Formula  Space group  System  Theory  Remark  on-site IFC of Ni (softest axis) [eV/Å²]  Middle eigenvalue of the on-site force-constant matrix of Ni [eV/Å²]  on-site force constant of Ni along the stiffest direction [eV/Å²]
wurtzite AlN  P6₃mc  Niᵢ, q = +1, spin S = 1/2  PBEsol  sensitive to a small gap between the defect's levels  7.6  16.9  17.8